First-principles data

We ran r²SCAN+rVV10 on a shorted capacitor of polar (Pca21) Hf0.5Zr0.5O2 (001) between RuAl(110) electrodes (8 cation planes thick, ordered alloy, CsCl-type RuAl strained to fit the film, abrupt single-domain model, polarization counted from cubic fluorite, with 1/2 O removed for each outermost cation at its top interface, polarized away from the top interface, planes counted from the interface that the polarization points away from) (remark: not checked against measurements) and found that its N(E$_F$) in cation plane 1 is 0.10 per eV per cation, its N(E$_F$) in cation plane 2 is 0.0049 per eV per cation, its N(E$_F$) in cation plane 3 is 0.00040 per eV per cation, its N(E$_F$) in cation plane 4 is 3.2e-05 per eV per cation, its N(E$_F$) in cation plane 5 is 4.2e-05 per eV per cation and its N(E$_F$) in cation plane 6 is 0.00050 per eV per cation.
When an O atom (bonded to 2 In and 2 Ga at 1.83 to 2.62 Å) in amorphous indium gallium oxide with an atomic In:Ga ratio of 1:2 (pristine structure from quench run 7) is calculated with LAK on r²SCAN geometries (remark: such values missed their lab check; a learned potential made the glass), the ¹⁷O quadrupole coupling constant (C_Q) is -3.23 MHz.
When a boron–zinc defect pair ($\mathrm{B_{Ga}}$–$\mathrm{Zn_{Ga}}$) in wurtzite GaN (defect charge of -1) is calculated with DFT-r2SCAN, the Bader charge of one N atom 1.0 Å from the defect center is -1.76 e, the mean Bader charge on 2 N atoms at 2.3 Å from the defect centre is -1.71 e, the mean Bader charge on 2 N atoms at 2.6 Å from the defect centre is -1.61 e, the Bader charge of one Ga atom 2.6 Å from the defect center is 1.60 e, the mean Bader charge on 3 Ga atoms at 2.7 Å from the defect centre is 1.60 e and the Bader charge of one N atom 3.1 Å from the defect center is -1.72 e.
When gaseous MnCp(CO)(N2) (name: carbonyl(cyclopentadienyl)(dinitrogen)manganese) is calculated with G0W0@ωB97X-D3(BJ)//ωB97X-D3(BJ) (remark: not checked against measurements; a ground state's spin is unsure), the binding energy of occupied level 13 counted down from the HOMO, degenerate levels counted once is 14.6 eV, the binding energy of occupied level 14 counted down from the HOMO, degenerate levels counted once is 14.7 eV, the binding energy of occupied level 15 counted down from the HOMO, degenerate levels counted once is 14.8 eV, the binding energy of occupied level 16 counted down from the HOMO, degenerate levels counted once is 16.0 eV, the binding energy of occupied level 17 counted down from the HOMO, degenerate levels counted once is 16.5 eV and the binding energy of occupied level 18 counted down from the HOMO, degenerate levels counted once is 17.7 eV.
We ran r²SCAN+rVV10 on O adsorbed on clean Rh(111), coverage 12.1 nm⁻² (cell area 0.75 nm²) (remark: a rebuilt layer, which a real surface needn't reach; r2SCAN+rVV10's magnetism here may be an artefact; this method missed its lab check on level shifts) and found that its work function Φ is 6.54 eV and its Φ(modified) − Φ(unmodified) is 1.30 eV.
When a Ni monomer at a close-packed step on Au(100) is calculated with DFT-PBEsol (remark: the same calculation in r2SCAN+rVV10 missed its lab check on metal adatoms), the step-foot adsorption energy, E$_{ads}$ = E(slab+atom) − E(slab) − E(atom) is -4.375 eV.
When the band of the antisymmetric deformation of CH3 bonded to N (mixed with the antisymmetric deformation of CH3 bonded to Si; 4 modes per cell) at the reacting site before the step O-H* + O-SiMe2(NMe2)* → (O)2SiMe2* + HNMe2 (earlier: SiMe2(NMe2)2 binds at O-H and loses NMe2 as HNMe2) on hydroxylated α-Al$_2$O$_3$(0001) (15.3 bridging OH/nm²) (simulation cell of 1.4 nm²) is calculated with DFT-PBEsol (remark: not checked against measurements), the I$_{IR}$ per cell (E ⊥ surface) is 15 km/mol.
When polar o-Hf$_{0.5}$Zr$_{0.5}$O$_2$ with 6.25% of the cations replaced by Lu and 1.56% of the O sites left vacant as compensation ((001)-oriented film at 0% biaxial strain, single Hf$_{15}$Zr$_{15}$Lu$_2$O$_{63}$ special quasirandom structure, lowest unconstrained polarization-switching path found for 32 formula units) is calculated with r²SCAN+rVV10, the transition-state volume per cation is 33.84 Å3 and the calculated E$_{gap}$ (at the transition state) is 4.1 eV.
We ran B3LYP-D4/C-PCM with 12 explicit outer waters on [Pt(C$_3$H$_4$N$_2$)$_2$(H$_2$O)$_2$]²⁺ in aqueous solution (square planar, singlet, ligand bound by 2 ring N, protonated at ring N ×2; ligand, in any protonation state: imidazole) and found that its mean Pt–N_ring bond distance is 1.996 Å, its mean platinum–oxygen distance for inner-sphere water ligands is 2.075 Å, its number of hydrogen bonds donated to outer-sphere water molecules is 6 and its hydrogen-bond number N$_{HB}$ (donor: outer waters, acceptor: solute) is 1.
When a vacancy–hydrogen defect pair ($\mathrm{V_{F}}$–$\mathrm{H_{i}}$) in cubic CaF$_2$ (charge 0, Td symmetry, local vibrational mode: the only one, 3-fold degenerate) is calculated with RPBE at r²SCAN's lattice (remark: the H fills the vacancy), the harmonic wavenumber ν̃ is 964 cm-1.
When a Zn atom (bonded to 4 O; 3.87 Å from the defect) at an O vacancy holding one H (charge -1; as H on metal; the missing O was bonded to 3 Ga; nearest metals Ga at 1.5 Å, Ga at 1.9 Å, Ga at 2.0 Å, Zn at 2.5 Å and Zn at 3.4 Å) in amorphous gallium zinc oxide with an atomic Ga:Zn ratio of 1:2 is calculated with DFT-r2SCAN (remark: such values missed their lab check; a learned potential made the glass; it may ionize in a larger cell; metals trap two of the electrons, and in HSE06 such forms are almost never as stable as charge +1), the C_Q(⁶⁷Zn) is -12.9 MHz and the asymmetry η$_Q$ of the quadrupole coupling tensor is 0.79.
When a zirconium–vacancy defect pair ($\mathrm{Zr_{Ga}}$–$\mathrm{V_{O}}$) in monoclinic Ga$_2$O$_3$ (Ga site with 6 O neighbours at a mean 2.00 Å and O site with 3 Ga neighbours at a mean 1.87 Å, magnetic moment 1 μ_B at q = +2 and 0 μ_B at q = +1, metastable configuration at q = +2) is calculated with DFT-HSE06 (remark: one charge is never the lowest (negative U); the pair isn't bound at some charges), the generalized coordinate change ΔQ, charge states +2/+1 is 3.75 amu^½ Å and the maximum ionic displacement between the +2 and +1 charge states is 0.27 Å.